HSE06 predicts that interstitial N (N_i) in beta-gallium(III) oxide (C2/m) (charge +2, spin 1/2, about C1 symmetry, nucleus: Ga with 6 O at 1.91 to 2.17 Å, 3.28 Å from the atom with the most spin) (remark: the isotropic part lacks core polarization) has a smallest-magnitude principal value of the ⁶⁹Ga hyperfine tensor of 26.0 MHz, a ⁶⁹Ga principal hyperfine coupling constant (second largest in magnitude) of 26.2 MHz and a ⁶⁹Ga principal hyperfine coupling constant (largest in magnitude) of 36.2 MHz.

r2SCAN+SOC + Boltzmann transport with a constant mean free path predicts that Bi9I2 (P21/m) (r2SCAN structure, axes b < a < c) (remark: the same calculation in r2SCAN missed its lab check; without dispersion, so weakly bound layers or chains may lie too far apart; the mean Hall coefficient's sign depends on the scattering that is assumed; so anisotropic that a polycrystal's value can lie far from the mean) has an ordinary ⟨R_H⟩ (295 K, B → 0, orientation average) of 29.4 ×10⁻¹⁰ m³/C.

r2SCAN on r2SCAN+rVV10 geometries predicts that an O atom (bonded to H and C, and to Ir of the surface; donating an H bond to O) of intact adsorbed acetylacetone (enol) on bare Ir(111) (coverage 0.98 per nm²) has a Bader charge on O in the ground state of -1.17 e, a Bader charge on core-ionised O, counting the hole's positive charge of -0.77 e and a screening electrons gained by the adsorbate with the core hole (Bader count, which overstates charge transfer) of 0.65.

r2SCAN+rVV10 predicts that bilayer H-MoTe2 with 3R-type AbA BcB stacking (+2% in-plane biaxial strain, sites labeled bottom to top, uppercase for anions and lowercase for cations) (remark: not checked against measurements) has a valence band maximum at the Γ point with respect to the top-surface vacuum level of -4.978 eV, a share of the VBM partial charge density in layer 1 from the bottom of 46 %, a share of the VBM partial charge density in layer 2 from the bottom of 54 %, an E_CBM(K) − E_vac (top side) of -4.210 eV, a fraction of the CBM probability density in layer 1 from the bottom of 100 % and a fraction of the CBM probability density in layer 2 from the bottom of 0.00 %.

LC-ωPBE predicts that a threefold-coordinated Ge atom with three O neighbors and a dangling bond in the vicinity of the nitrided-GeO2/Ge(001) interface (5.1 Å into the amorphous GeO2 from interface 1, total charge 0, reaction: Ge• + H2 → Ge-H + H) (remark: one path at one site in one model; not checked against measurements) has an IS energy referenced to the separated reactants, neutral dangling bond and gas-phase H2 of 0.11 eV and a reaction energy ΔE_r with non-interacting reactants and non-interacting products of 0.82 eV.

r2SCAN-D4//ωB97X-D3(BJ) predicts that gaseous AlCl(NMe3) (name: chloro(trimethylamine)aluminium) (remark: not checked against measurements) has a vertical ionization potential of 7.11 eV and an adiabatic IP of 6.60 eV.

HSE06 gives B replacing Al (B_Al) in monoclinic Al3YN4 (Cm) (ordered compound, not a random alloy, Wyckoff site 2a, 4 × N at d_avg = 1.92 Å) (remark: a charge may not be stable; the host's gap may be too narrow) a (-/0) level relative to the valence band maximum of 3.74 eV and a (-/0) level's depth below the conduction band minimum of 0.00 eV.

ωB97X-D3(BJ) gives gaseous InCl2(dmp) (name: dichloro(3-dimethylaminopropyl)indium) a Hirshfeld charge q(In) of 0.51 e, a Hirshfeld atomic charge of each Cl of -0.32 e and a Hirshfeld charge on the 3-dimethylaminopropyl ligand of 0.13 e.